Computed values

Within PET-MAD-S 1.6 (machine-learned potential), CaLaLiS3 [C2/m] is found to have a Hill-averaged shear modulus GH of 21.09 GPa, an aggregate Young's modulus Y (VRH) of 54.33 GPa, a Poisson's ratio (Hill) of 0.288, a longitudinal sound velocity vl (polycrystalline) of 4.612 km/s, a shear sound speed (polycrystalline) of 2.515 km/s and a θD from elastic constants of 291.9 K.